First-principles data

CaCu2Sn (space group P4/mmm, No. 123)
functional: r2SCAN+SOC
density of states within about 0.2 eV of the Fermi level: 0.401 states/eV per atom
mean Fermi velocity: 8.248 10⁵ m/s

Ir4NiSi2 (space group R-3m, No. 166)
functional: HSE06
calculated band gap: 0.00 eV

Ba2Au3 (space group R-3m)
functional: r²SCAN
density of states within about 0.2 eV of the Fermi level: 0.537 states/eV per atom
Drude plasma energy (mean over directions): 3.482 eV
Drude plasma energy (in the basal plane): 3.577 eV
Drude plasma energy (along c): 3.284 eV
resistivity times mean free path, ρλ (mean over directions): 22.95 10⁻¹⁶ Ω m²
resistivity times mean free path, ρλ (in the basal plane): 22.04 10⁻¹⁶ Ω m²

AlLi2O4Rh (space group P2/m, No. 10)
functional: HSE06
lattice constant a: 5.033 Å
lattice constant b: 2.893 Å
lattice constant c: 5.056 Å
density: 4.973 g/cm³
mean distance to the nearest neighbour: 1.981 Å
β of the conventional cell: 109.5 °

CMn2 (space group Pnnm, No. 58)
functional: PBEsol
lowest optical phonon at the zone centre (negative if imaginary): 158.8 cm⁻¹

CaMnO8Se2 (space group C2/m, No. 12), on the lattice of CaMnS2O8
functional: CHGNet 0.3.0 (machine-learned potential)
remark: without LO-TO splitting
highest zone-center phonon frequency: 911 cm⁻¹

Ca2GeAl (space group Cmcm)
functional: r²SCAN
electron-phonon coupling constant λ: 0.599
electrons' mean free path at 300 K: 4.210 nm

Hf2AgNi3Al2 (space group P-4m2)
functional: PET-OMat-S (machine-learned potential)
formation energy: -0.48 eV per atom

CuPd5Ti2 (space group I4/mmm, No. 139), -3.6% biaxial strain in the (001) plane
functional: r²SCAN
remark: doubtful: two programs disagree under PBEsol
net magnetic moment: 0.15 μB per atom

Li2S2Sr (space group P-3m1, No. 164)
functional: rev-vdW-DF2
mean electron effective mass: 0.67 electron masses

Ru5Si4Ta (space group P4/mmm, No. 123)
functional: r2SCAN+SOC
remark: doubtful: it includes the strain energy of another functional's geometry
formation energy: -0.62 eV per atom

ZrTiSi (space group P-62m)
functional: PBEsol+DMFT
largest lasting moment of a d shell in the paramagnet: 0.126 μB
largest instantaneous moment of a d shell: 1.630 μB
mass enhancement of the quasiparticles: 1.104